Q: What does DFT (r2SCAN) give for tetragonal Y$_{2}$Mn$_{3}$RuSi$_{4}$ (yttrium manganese ruthenium silicide) (P$\bar{4}$m2, #115)?
A: The site moments (Ru) is 0.08 μB.